First-principles data

Within HSE06 ΔSCF on r2SCAN+rVV10 geometries, a Cl atom (bonded to Al; one of 3 alike) of intact adsorbed AlCl3 on F-terminated α-cristobalite SiO2(101) (4.9 F/nm²) (coverage 0.61 per nm²) (remark: its lab check passed, but had no case like this) is found to have a core-level Cl 2p3/2 binding energy (from the vacuum level of the adsorbate-free surface, calibrated to one measured line) of 205.13 eV.